Relaxed structures from a DFT study of interstitial Zn at the Al core of the 90° Shockley partial in AlAs (F-43m)

They can include metastable forms and reference structures, such as a clean host or a free molecule. Learned potentials proposed many of the starting structures, and made any amorphous part.

The defect in the dipole's cell (Al288As288Zn, charge +2), relaxed in r2SCAN:
577
Lattice="19.6482 -19.728 0.0167 22.0094 19.728 -0.0284 0 0 16.0645" pbc="T T T"
As 20.424 -16.853 0.014
Al 22.715 -16.016 0.02
As 15.678 -13.557 0.015
As 22.625 -13.558 0.012
Al 18.003 -12.732 0.015
Al 24.907 -12.69 0.007
As 10.99 -10.266 0.029
As 17.977 -10.268 0.011
Al 13.325 -9.434 0.007
Al 20.299 -9.449 0.008
As 20.341 -6.986 0.005
As 27.229 -7.004 0.001
Al 15.72 -6.155 0.003
Al 22.66 -6.16 0.002
Al 29.537 -6.217 0.023
Al 8.613 -6.134 0.024
As 29.603 -3.751 0.018
As 36.273 -3.797 -0.005
As 8.523 -3.662 0.024
As 15.855 -3.691 0
As 22.795 -3.697 -0.003
Al 3.805 -2.865 0.018
Al 18.222 -2.871 -0.003
As 18.585 -0.425 -0.002
Al 1.083 0.419 0.022
Al 7.814 0.438 0.036
Al 14.195 0.684 0.011
As 35.471 2.832 0.013
As 21.209 2.879 -0.008
Al 23.54 3.717 -0.008
Al 37.795 3.709 -0.01
As 30.654 6.117 0.042
As 16.787 6.246 0.001
As 23.645 6.175 -0.001
Al 19.087 7.03 -0.003
Al 25.974 6.991 0.007
Al 32.99 6.971 0.009
As 12.159 9.431 -0.007
As 19.08 9.474 0.006
As 26.005 9.456 0.004
Al 14.464 10.225 0.029
Al 21.381 10.294 -0.002
Al 28.331 10.279 0.017
As 28.301 12.749 0.001
As 21.326 12.75 -0.005
Al 16.72 13.485 -0.001
Al 23.632 13.57 -0.007
As 23.507 16.029 -0.019
Al 18.879 16.829 -0.019
As 3.426 -0.416 0.086
Al 30.638 3.634 0.102
As 14.429 12.667 0.075
Al 31.918 -3.021 0.232
As 32.473 -0.613 0.746
As 34.772 -0.618 1.753
As 12.248 -3.598 1.901
As 28.851 -0.476 1.942
Al 24.38 0.428 1.933
As 10.998 2.923 1.876
As 16.972 -16.843 2.018
Al 19.283 -16.011 2.024
As 19.17 -13.555 2.021
As 26.059 -13.516 1.997
Al 14.478 -12.763 2.025
Al 21.478 -12.732 2.02
As 14.476 -10.28 2.02
As 21.45 -10.275 2.014
As 28.337 -10.269 2.002
Al 30.653 -9.518 2.014
Al 9.827 -9.411 2.041
Al 16.812 -9.45 2.021
Al 23.754 -9.446 2.015
As 30.642 -7.089 2.016
As 16.857 -6.977 2.022
As 23.789 -6.991 2.009
As 9.835 -6.914 2.032
Al 19.197 -6.162 2.014
Al 26.098 -6.187 2.007
Al 12.188 -6.091 1.969
As 5.027 -3.669 2.033
As 19.334 -3.698 2.016
As 26.197 -3.726 1.999
Al 35.146 -3.049 2.02
Al 21.676 -2.862 2.001
Al 28.503 -2.935 2.017
Al 14.679 -2.824 1.972
As 15.135 -0.386 1.995
As 22.028 -0.412 1.984
Al 17.478 0.423 1.996
Al 39.31 0.434 1.974
Zn 10.8 0.454 2.034
As 4.215 2.873 2.006
As 17.781 2.876 2.007
As 24.702 2.876 1.991
Al 34.197 3.587 2.024
Al 20.093 3.709 2.007
Al 27.068 3.681 2.003
Al 6.462 3.774 1.985
Al 13.304 3.791 1.982
As 27.145 6.15 2.011
As 34.149 6.083 2.007
As 13.3 6.22 2.004
As 20.188 6.167 2.008
Al 8.7 7.029 1.974
Al 15.617 6.993 2.014
Al 22.499 7.002 2.009
As 15.613 9.432 2.032
As 29.514 9.446 2.026
As 22.527 9.464 2.009
Al 17.913 10.256 2.016
Al 24.844 10.29 2.011
As 17.866 12.707 2.018
As 24.81 12.756 2.004
Al 20.156 13.548 2.005
Al 27.13 13.59 2.011
As 20.032 16.006 1.99
Al 22.318 16.848 1.988
As 21.979 19.303 1.992
Al 32.933 -6.307 2.125
Al 7.351 -2.804 2.07
Al 4.62 0.429 2.071
Al 29.489 6.959 2.054
As 7.02 -0.344 2.199
As 31.767 2.782 2.157
As 32.888 -3.872 2.268
Al 31.079 0.412 2.48
As 11.817 -0.507 3.923
As 38.107 -0.425 3.922
Al 27.705 0.415 3.898
Al 35.73 0.418 3.889
As 20.437 -16.851 4.029
Al 22.732 -16.019 4.038
As 15.676 -13.566 4.028
As 22.626 -13.565 4.027
Al 18.002 -12.738 4.027
Al 24.918 -12.735 4.025
As 10.991 -10.279 4.041
As 17.979 -10.276 4.024
As 24.883 -10.288 4.019
Al 20.3 -9.455 4.022
Al 27.184 -9.492 4.016
Al 13.317 -9.412 4.022
As 27.185 -7.056 4.017
As 20.344 -6.994 4.017
As 13.337 -6.919 4.008
Al 29.5 -6.34 4.025
Al 22.66 -6.164 4.015
Al 15.694 -6.12 4.021
Al 8.671 -6.037 4.047
As 29.491 -3.922 4.008
As 22.789 -3.705 4.007
As 15.792 -3.642 4.021
Al 3.784 -2.877 4.033
Al 11.164 -2.864 3.994
Al 18.183 -2.854 4.014
Al 25.107 -2.883 4.004
As 3.433 -0.424 4.028
As 18.532 -0.405 4.038
As 25.405 -0.427 3.973
Al 1.109 0.424 4.004
Al 14.084 0.424 4.039
Al 20.898 0.424 4.004
As 28.217 2.837 4.033
As 14.336 2.876 3.988
As 21.216 2.873 4.01
As 35.45 2.859 4.012
As 7.565 3.009 3.998
Al 16.647 3.7 4.009
Al 23.548 3.709 4.002
Al 37.791 3.701 3.991
Al 9.847 3.802 3.985
As 9.867 6.233 3.96
As 16.728 6.153 4.02
As 23.654 6.173 4.011
Al 12.167 7.021 4.011
Al 19.037 6.978 4.014
Al 25.983 6.998 4.016
Al 32.991 6.957 4.023
As 19.057 9.431 4.018
As 12.153 9.451 4.016
As 26.022 9.47 4.016
Al 14.468 10.211 4.048
Al 21.36 10.27 4.016
Al 28.351 10.31 4.027
As 21.314 12.729 4.011
As 28.351 12.798 4.015
Al 16.721 13.499 4.034
Al 23.619 13.556 4.009
As 23.492 16.015 3.997
Al 18.875 16.85 3.989
As 36.279 -3.774 4.05
As 8.688 -3.516 4.057
As 30.649 6.108 4.085
As 14.447 12.643 4.092
Al 30.624 3.626 4.152
Al 31.701 -3.046 4.27
Al 8.04 0.616 4.306
As 31.188 -0.627 4.804
Al 10.342 0.58 5.504
As 28.877 -0.623 5.778
As 34.802 -0.483 5.929
Al 39.289 0.421 5.939
As 10.986 2.926 5.942
As 16.953 -16.852 6.029
Al 19.272 -16.023 6.036
As 19.163 -13.565 6.037
As 26.064 -13.525 6.042
Al 14.512 -12.725 6.037
Al 21.474 -12.742 6.037
As 14.492 -10.254 6.027
As 21.442 -10.284 6.032
As 28.342 -10.282 6.02
Al 23.748 -9.459 6.026
Al 30.649 -9.503 6.044
Al 9.827 -9.417 6.05
Al 16.824 -9.437 6.027
As 16.865 -6.971 6.016
As 23.774 -7.007 6.025
As 9.836 -6.924 6.05
Al 19.202 -6.159 6.02
Al 26.084 -6.22 6.028
Al 12.188 -6.101 6.048
As 26.159 -3.769 6.021
As 4.995 -3.708 6.033
As 19.337 -3.7 6.01
Al 28.466 -3.042 6.005
Al 21.678 -2.865 6.013
Al 35.122 -2.946 6.039
As 22.023 -0.417 6.004
Al 24.35 0.438 5.993
As 4.218 2.876 6.029
As 17.753 2.864 6.018
As 24.684 2.884 6.016
Al 13.27 3.743 6
Al 20.072 3.697 6.013
Al 27.037 3.702 6.018
Al 6.485 3.759 6.04
As 13.295 6.186 6.005
As 20.177 6.157 6.02
As 27.135 6.165 6.03
As 34.196 6.161 6.03
Al 8.714 7.005 5.99
Al 15.603 6.978 6.031
Al 22.491 6.989 6.018
As 22.519 9.45 6.022
As 29.509 9.458 6.041
Al 17.912 10.239 6.028
Al 24.836 10.273 6.023
As 17.875 12.688 6.029
As 24.795 12.736 6.016
Al 20.157 13.552 6.017
Al 27.113 13.562 6.019
As 20.032 16.014 6
Al 22.319 16.855 6.003
As 21.993 19.313 5.977
As 30.64 -7.067 6.053
Al 32.941 -6.3 6.111
As 12.251 -3.619 6.068
Al 7.303 -2.826 6.05
Al 14.659 -2.806 6.06
As 6.737 -0.419 6.117
Al 4.462 0.415 6.071
Al 17.384 0.419 6.06
Al 34.274 3.697 6.055
Al 29.476 6.979 6.069
As 15.611 9.421 6.052
As 32.905 -3.861 6.198
As 14.995 -0.354 6.165
As 31.944 2.833 6.175
Al 32.591 0.454 6.491
As 10.177 -0.428 7.769
As 25.563 -0.421 7.94
Al 27.945 0.42 7.91
Al 35.955 0.398 7.889
As 20.43 -16.853 8.045
Al 22.725 -16.02 8.047
As 15.678 -13.557 8.048
As 22.632 -13.561 8.044
Al 18.002 -12.732 8.045
Al 24.919 -12.699 8.036
As 17.976 -10.268 8.039
As 24.898 -10.253 8.036
Al 27.211 -9.468 8.032
Al 13.326 -9.442 8.044
Al 20.298 -9.449 8.037
As 13.372 -6.969 8.029
As 20.34 -6.986 8.033
As 27.231 -7.013 8.037
Al 15.719 -6.154 8.032
Al 22.659 -6.16 8.031
As 36.273 -3.798 8.027
As 15.853 -3.694 8.021
As 22.794 -3.697 8.023
Al 3.799 -2.87 8.05
Al 18.217 -2.872 8.026
Al 25.117 -2.866 8.02
Al 10.826 -2.813 7.964
As 18.59 -0.429 8.008
As 38.257 -0.436 7.978
Al 1.082 0.417 8.047
Al 20.91 0.425 8.002
As 35.471 2.832 8.045
As 7.629 2.876 8.02
As 21.206 2.875 8.021
As 28.249 2.859 8.003
As 14.41 3.009 8.019
Al 23.536 3.715 8.022
Al 37.795 3.709 8.022
Al 9.878 3.77 7.956
Al 16.699 3.761 8.027
As 9.86 6.206 7.992
As 16.76 6.199 8.036
As 23.641 6.172 8.03
Al 12.164 6.993 8.011
Al 19.06 7.005 8.031
Al 25.97 6.986 8.038
Al 32.99 6.968 8.042
As 12.156 9.426 8.022
As 26 9.45 8.036
As 19.069 9.454 8.039
Al 21.37 10.282 8.03
Al 28.326 10.272 8.049
As 21.32 12.741 8.027
As 28.293 12.738 8.034
Al 16.719 13.483 8.031
Al 23.626 13.563 8.025
As 23.502 16.023 8.014
Al 18.878 16.828 8.012
As 10.989 -10.27 8.063
Al 29.537 -6.219 8.054
Al 8.603 -6.143 8.059
As 29.602 -3.752 8.05
As 8.507 -3.684 8.063
As 3.418 -0.422 8.103
Al 7.894 0.401 8.095
Al 30.638 3.633 8.133
As 30.654 6.115 8.075
Al 14.46 10.221 8.06
As 14.428 12.664 8.107
Al 31.918 -3.021 8.264
Al 13.979 0.609 8.262
As 32.472 -0.613 8.778
Al 11.665 0.587 9.407
As 34.772 -0.618 9.785
As 12.262 -3.58 9.909
As 16.972 -16.843 10.048
As 26.066 -13.526 10.032
Al 21.478 -12.732 10.047
As 21.449 -10.274 10.044
As 28.343 -10.294 10.04
Al 30.651 -9.521 10.04
Al 23.754 -9.445 10.043
As 30.641 -7.09 10.048
As 16.86 -6.983 10.049
As 23.787 -6.99 10.039
Al 19.198 -6.164 10.043
Al 26.097 -6.187 10.037
Al 12.192 -6.072 9.998
As 19.339 -3.701 10.039
As 26.195 -3.725 10.03
Al 21.68 -2.861 10.029
Al 28.501 -2.935 10.048
Al 14.71 -2.824 10.011
As 28.848 -0.476 9.973
As 22.047 -0.413 9.997
Al 17.566 0.413 10.045
Al 24.392 0.429 9.956
Al 39.308 0.433 10.004
As 4.218 2.87 10.039
As 10.995 2.92 9.953
As 17.782 2.872 10.03
As 24.708 2.878 10.018
Al 20.088 3.71 10.034
Al 27.072 3.683 10.033
Al 6.473 3.761 9.99
Al 13.255 3.813 10.001
As 34.149 6.082 10.041
As 13.306 6.24 10.033
As 20.187 6.166 10.038
As 27.148 6.151 10.042
Al 8.718 6.994 10.003
Al 15.618 6.998 10.042
Al 22.497 7.001 10.039
As 22.524 9.462 10.04
Al 17.913 10.257 10.047
Al 24.841 10.287 10.043
As 17.866 12.708 10.049
As 24.805 12.751 10.037
Al 20.155 13.547 10.036
Al 27.124 13.584 10.043
As 20.03 16.005 10.022
Al 22.315 16.847 10.02
As 21.976 19.302 10.019
Al 19.282 -16.011 10.051
As 19.17 -13.555 10.05
Al 14.478 -12.765 10.059
As 14.478 -10.284 10.056
Al 16.813 -9.453 10.051
Al 9.829 -9.405 10.074
As 9.841 -6.909 10.064
As 5.017 -3.679 10.066
Al 35.146 -3.049 10.051
Al 7.339 -2.814 10.099
As 15.285 -0.424 10.059
Al 4.594 0.422 10.092
Al 34.196 3.586 10.057
Al 29.491 6.961 10.086
As 15.616 9.436 10.063
As 29.517 9.448 10.058
Al 32.932 -6.308 10.155
As 6.966 -0.365 10.21
As 31.766 2.782 10.189
As 32.887 -3.873 10.3
Al 31.077 0.412 10.511
As 11.831 -0.395 11.739
Al 27.705 0.416 11.93
Al 35.731 0.417 11.922
Al 9.831 3.762 11.921
Al 24.914 -12.733 12.046
As 24.881 -10.286 12.049
Al 27.184 -9.493 12.04
As 27.184 -7.057 12.046
As 20.344 -6.993 12.049
As 13.342 -6.912 12.036
Al 22.659 -6.162 12.046
As 29.489 -3.922 12.04
As 22.788 -3.702 12.039
Al 18.206 -2.858 12.045
Al 25.107 -2.879 12.035
Al 11.196 -2.777 11.973
As 25.403 -0.423 12.006
As 38.108 -0.424 11.955
Al 1.097 0.423 12.035
Al 14.139 0.407 12.03
Al 20.966 0.425 12.036
As 14.347 2.876 11.991
As 21.234 2.879 12.032
As 35.45 2.859 12.044
As 7.544 3.013 12.046
Al 16.657 3.702 12.029
Al 23.56 3.716 12.03
Al 37.791 3.7 12.023
As 9.877 6.198 12.02
As 16.736 6.155 12.047
As 23.661 6.178 12.04
Al 12.166 7.029 12.028
Al 19.043 6.981 12.044
Al 25.989 7.004 12.046
As 19.059 9.434 12.05
As 12.148 9.457 12.048
As 26.028 9.476 12.047
Al 21.362 10.271 12.048
As 21.313 12.729 12.044
As 28.36 12.808 12.045
Al 23.618 13.555 12.041
As 23.488 16.013 12.03
Al 18.875 16.851 12.021
As 20.431 -16.85 12.059
Al 22.725 -16.016 12.06
As 15.677 -13.567 12.061
As 22.622 -13.563 12.057
Al 18.002 -12.739 12.058
As 10.993 -10.275 12.074
As 17.979 -10.276 12.056
Al 20.3 -9.454 12.052
Al 13.317 -9.407 12.055
Al 29.499 -6.34 12.056
Al 15.705 -6.135 12.054
Al 8.682 -6.017 12.073
As 36.279 -3.773 12.082
As 15.819 -3.667 12.051
As 8.71 -3.49 12.079
Al 3.778 -2.88 12.062
As 3.414 -0.427 12.056
As 18.637 -0.419 12.065
As 28.218 2.839 12.065
As 30.651 6.11 12.118
Al 32.992 6.959 12.056
Al 14.467 10.213 12.076
Al 28.357 10.318 12.058
As 14.445 12.645 12.123
Al 16.72 13.5 12.065
Al 30.625 3.628 12.185
Al 31.699 -3.046 12.302
Al 7.918 0.607 12.286
As 31.186 -0.627 12.836
Al 10.262 0.568 13.302
As 28.876 -0.621 13.812
As 28.339 -10.274 14.049
As 19.344 -3.702 14.049
Al 28.465 -3.041 14.037
As 34.802 -0.482 13.962
Al 24.363 0.441 14.036
Al 39.289 0.421 13.974
As 11.018 2.944 14.023
As 17.786 2.878 14.035
As 24.689 2.889 14.05
Al 20.101 3.708 14.035
Al 13.356 3.799 14
As 13.306 6.224 14.031
As 20.191 6.167 14.05
Al 8.701 7.017 14.011
Al 22.503 6.996 14.048
As 24.8 12.74 14.048
Al 20.159 13.556 14.049
Al 27.117 13.564 14.047
As 20.032 16.017 14.032
Al 22.319 16.857 14.036
As 21.993 19.315 14.015
As 16.952 -16.853 14.062
Al 19.269 -16.022 14.067
As 19.161 -13.564 14.069
As 26.052 -13.51 14.073
Al 14.513 -12.724 14.069
Al 21.471 -12.74 14.067
As 14.493 -10.252 14.058
As 21.441 -10.283 14.064
Al 23.745 -9.456 14.055
Al 30.648 -9.5 14.076
Al 9.832 -9.407 14.081
Al 16.827 -9.441 14.063
As 30.64 -7.066 14.085
As 16.87 -6.976 14.055
As 23.773 -7.004 14.056
As 9.845 -6.907 14.078
Al 32.942 -6.299 14.143
Al 19.206 -6.162 14.057
Al 26.083 -6.216 14.056
Al 12.195 -6.073 14.064
As 26.157 -3.765 14.053
As 4.998 -3.706 14.064
As 12.269 -3.568 14.063
Al 21.685 -2.863 14.05
Al 35.122 -2.946 14.072
Al 7.308 -2.831 14.064
Al 14.7 -2.822 14.081
As 6.7 -0.426 14.138
As 15.146 -0.384 14.094
As 22.042 -0.415 14.058
Al 4.427 0.418 14.099
Al 17.496 0.425 14.056
As 4.198 2.878 14.061
Al 27.041 3.706 14.051
Al 34.274 3.697 14.087
Al 6.45 3.781 14.067
As 27.139 6.17 14.062
As 34.197 6.162 14.063
Al 15.624 6.997 14.054
Al 29.48 6.985 14.101
As 15.616 9.435 14.082
As 22.525 9.456 14.054
As 29.514 9.466 14.073
Al 17.919 10.248 14.058
Al 24.842 10.278 14.054
As 17.877 12.695 14.061
As 32.905 -3.861 14.23
As 31.944 2.834 14.208
Al 32.591 0.455 14.523
As 10.107 -0.468 15.758
Al 11.771 1.317 15.808
Al 27.946 0.421 15.947
Al 35.955 0.398 15.923
Al 10.874 -2.864 16.002
As 25.564 -0.42 15.984
As 38.257 -0.435 16.013
As 7.598 2.902 16.047
As 28.248 2.86 16.038
As 14.507 3.099 16.04
Al 9.812 3.847 16.009
As 9.857 6.257 16.023
Al 12.177 7.002 16.049
As 24.894 -10.247 16.067
Al 27.204 -9.455 16.059
As 13.368 -6.956 16.052
Al 25.118 -2.866 16.055
Al 20.911 0.428 16.051
Al 16.797 3.822 16.054
